Simulation summary

crystal; system; method; log10 of the forward rate constant in s⁻¹ (200 °C); log10 of the forward rate constant in s⁻¹ (300 °C); log10 of the forward rate constant in s⁻¹ (400 °C); log10 of the backward rate constant in s⁻¹ (300 °C, per site at unit coverages)
surface reaction HCHO_ads → HCO_ads + H_ads on Mo(110) with 2.9 × 10¹⁴ cm⁻² of preadsorbed (CH₃)₃CN; 1.75 nm² cell; harmonic transition-state theory on RPBE//rev-vdW-DF2; 10.3; 10.8; 11.2; 6.2